First-principles data

According to MACE-MPA-0 (machine-learned potential), a two-dimensional structure of Zn3Si2GeCl18 (remark: doubtful: the cell and its end members may not have kept one structure) has a mixing enthalpy ΔH_mix with respect to ZnGeCl6 and ZnSiCl6 in the same 2D structure of -0.965 meV/atom.